DFT results

BaLaGa4 (Immm); DFT-r2SCAN; interband ε2 (0.5 eV): 37; interband ε2 (0.75 eV): 35; interband ε2 (1 eV): 23; interband ε2 (1.25 eV): 22; interband ε2 (1.5 eV): 19; interband ε2 (2 eV): 12
La2PdAl4Ge2 (I4/mmm); DFT-r2SCAN; interband ε2 (0.5 eV): 15; interband ε2 (0.75 eV): 17; interband ε2 (1 eV): 20; interband ε2 (1.25 eV): 23; interband ε2 (1.5 eV): 23; interband ε2 (2 eV): 14
Mg2PtZn6 (C2/m); DFT-r2SCAN; interband ε2 (0.5 eV): 94; interband ε2 (0.75 eV): 68; interband ε2 (1 eV): 54; interband ε2 (1.25 eV): 39; interband ε2 (1.5 eV): 30; interband ε2 (2 eV): 23
Sr2Ag5Ga2 (P4/mmm); DFT-r2SCAN; interband ε2 (0.5 eV): 93; interband ε2 (0.75 eV): 44; interband ε2 (1 eV): 23; interband ε2 (1.25 eV): 20; interband ε2 (1.5 eV): 17; interband ε2 (2 eV): 14
CsTi3Bi5 (P6/mmm); r²SCAN+rVV10; interband ε2 (0.5 eV): 29; interband ε2 (0.75 eV): 9.4; interband ε2 (1 eV): 8.4; interband ε2 (1.25 eV): 17; interband ε2 (1.5 eV): 10; interband ε2 (2 eV): 8.7
YRhGe3 (I4mm); DFT-r2SCAN; interband ε2 (0.5 eV): 28; interband ε2 (0.75 eV): 26; interband ε2 (1 eV): 35; interband ε2 (1.25 eV): 29; interband ε2 (1.5 eV): 29; interband ε2 (2 eV): 25
Nb3Mo2Rh (P4/mmm); DFT-r2SCAN; interband ε2 (3 eV): 19; interband ε2 (5 eV): 17
SrMg2Zn2Ge2 (R-3m); DFT-r2SCAN; interband ε2 (0.5 eV): 0.66; interband ε2 (0.75 eV): 14; interband ε2 (1 eV): 23; interband ε2 (1.25 eV): 23; interband ε2 (1.5 eV): 24; interband ε2 (2 eV): 25
SrCaAu3 (Cmcm); DFT-r2SCAN; interband ε2 (0.5 eV): 56; interband ε2 (0.75 eV): 21; interband ε2 (1 eV): 13; interband ε2 (1.25 eV): 13; interband ε2 (1.5 eV): 18; interband ε2 (2 eV): 10
Sr2Cu6Sb5 (I4/mmm); DFT-r2SCAN; interband ε2 (0.5 eV): 22; interband ε2 (0.75 eV): 14; interband ε2 (1 eV): 14; interband ε2 (1.25 eV): 14; interband ε2 (1.5 eV): 17; interband ε2 (2 eV): 20
Sr3Ga2Al4 (C2/m); DFT-r2SCAN; interband ε2 (0.5 eV): 35; interband ε2 (0.75 eV): 24; interband ε2 (1 eV): 18; interband ε2 (1.25 eV): 21; interband ε2 (1.5 eV): 24; interband ε2 (2 eV): 26
VW2Cr (P4/mmm); DFT-r2SCAN; interband ε2 (3 eV): 22; interband ε2 (5 eV): 22
Zr3C2P (P63/mmc); DFT-r2SCAN; interband ε2 (0.5 eV): 9.4; interband ε2 (0.75 eV): 6.5; interband ε2 (1 eV): 8.0; interband ε2 (1.25 eV): 12; interband ε2 (1.5 eV): 18; interband ε2 (2 eV): 24
Sc4AuSbO (Cmcm); DFT-r2SCAN; interband ε2 (0.5 eV): 32; interband ε2 (0.75 eV): 46; interband ε2 (1 eV): 36; interband ε2 (1.25 eV): 28; interband ε2 (1.5 eV): 22; interband ε2 (2 eV): 12
Mo5Ge3C (P63/mcm); DFT-r2SCAN; interband ε2 (3 eV): 18; interband ε2 (5 eV): 12
CaPtAs (P-6m2); DFT-r2SCAN; interband ε2 (0.5 eV): 18; interband ε2 (0.75 eV): 3.2; interband ε2 (1 eV): 3.4; interband ε2 (1.25 eV): 22; interband ε2 (1.5 eV): 21; interband ε2 (2 eV): 8.9
CuNi5Te8 (F-43m); DFT-r2SCAN; interband ε2 (0.5 eV): 111; interband ε2 (0.75 eV): 45; interband ε2 (1 eV): 23; interband ε2 (1.25 eV): 30; interband ε2 (1.5 eV): 19; interband ε2 (2 eV): 15
Ca2Mg (Cmcm); DFT-r2SCAN; interband ε2 (3 eV): 3.3; interband ε2 (5 eV): 2.5
Cu5Zn6 (Immm); DFT-r2SCAN; interband ε2 (0.5 eV): 107; interband ε2 (0.75 eV): 47; interband ε2 (1 eV): 24; interband ε2 (1.25 eV): 13; interband ε2 (1.5 eV): 8.5; interband ε2 (2 eV): 4.3
Pd4Cu3Au2 (C2/m); DFT-r2SCAN; interband ε2 (3 eV): 11; interband ε2 (5 eV): 5.3
Ce3Ga (Pm-3m); DFT-r2SCAN; interband ε2 (0.5 eV): 69; interband ε2 (0.75 eV): 67; interband ε2 (1 eV): 62; interband ε2 (1.25 eV): 60; interband ε2 (1.5 eV): 38; interband ε2 (2 eV): 30
CaY3Pt2 (Pmc21); DFT-r2SCAN; interband ε2 (0.5 eV): 61; interband ε2 (0.75 eV): 35; interband ε2 (1 eV): 22; interband ε2 (1.25 eV): 16; interband ε2 (1.5 eV): 16; interband ε2 (2 eV): 17
Sc2Pd2Al3 (C2/m); DFT-r2SCAN; interband ε2 (0.5 eV): 69; interband ε2 (0.75 eV): 45; interband ε2 (1 eV): 39; interband ε2 (1.25 eV): 32; interband ε2 (1.5 eV): 22; interband ε2 (2 eV): 15
TiNi9As2 (P4/mmm); DFT-r2SCAN; interband ε2 (0.5 eV): 50; interband ε2 (0.75 eV): 55; interband ε2 (1 eV): 40; interband ε2 (1.25 eV): 44; interband ε2 (1.5 eV): 57; interband ε2 (2 eV): 26